Simulation summary

At the GGA-PBEsol level, RuMo5Cu2 (No. 187) (on the lattice of RuCo5Cu2) shows a mean distance to the nearest neighbour of 2.435 Å and a mean distance from the Mo site to its 12 nearest neighbours of 2.539 Å. According to MACE-MPA-0 (machine-learned potential), YScN2 (C2/m) (-3% uniaxial strain along [010]) has an energy relative to the unstrained cell of 13.31 meV/atom and a uniaxial stress, positive in tension of -10.86 GPa.